According to MACE-MPA-0 (machine-learned potential), Bi2SSeTe (R3m) (R3m order with 50% unlike pairs) (remark: doubtful: it includes the strain energy of another functional's geometry) has an energy relative to the R3m ordering with 100% unlike pairs of 3.756 meV per atom.